Simulation summary

Within ωB97X-D3(BJ), gaseous BiBr3⁻ (doublet, anion of: bismuth tribromide) is found to have a smallest bismuth–bromine internuclear separation (central atom to ligand) of 2.633 Å, a center-to-ligand d_max(Bi–Br) of 2.796 Å, a smallest Br–Bi–Br valence angle of 103 deg and a largest bromine–bismuth–bromine bond angle of 154 deg.